PBEsol on HSE06 geometries predicts that O on As's site next to a vacancy of Ga in zinc-blende GaAs (F-43m) (charge 0, spin 1, about Cs symmetry) has a net spin on all the As atoms of 1.62 electrons, a net spin on all the Ga atoms of 0.37 electrons and a net spin on all the O atoms of 0.01 electrons.
hybrid DFT (HSE06) gives As_Si in quartz (silica) (No. 154) (q = 0, S = 1/2, approximately C2 symmetry) (remark: this charge is never the stable one) a net spin on all the As atoms of 0.40 electrons, a net spin on all the O atoms of 0.59 electrons and a net spin on all the Si atoms of 0.01 electrons.
r2SCAN on HSE06 geometries predicts that the V_C-As_Si complex in 4H-silicon carbide (No. 186) (4H, charge state +2, S = 1/2, hexagonal C and Si sites (hh), approximately C_3v symmetry) has a net spin on all the As atoms of 0.22 electrons, a net spin on all the C atoms of 0.32 electrons and a net spin on all the Si atoms of 0.46 electrons.